Simulation summary

We ran DD-PBE0 on HSE06 geometries on Pt on Si's site in beta-Si3N4 (P63/m) (charge -1, spin 1/2, about C1 symmetry, nucleus: N with 2 Si at 1.66 Å and 1 Pt at 2.12 Å, 2.12 Å from the atom with the most spin) and found that its isotropic part of the nitrogen-14 hyperfine tensor is 47.9 MHz, its ¹⁴N anisotropic hyperfine constant b (A∥ = a + 2b) is 10.3 MHz, its ¹⁴N nuclear quadrupole coupling constant is -2.34 MHz and its Voronoi spin population of the atom is 0.206 electrons.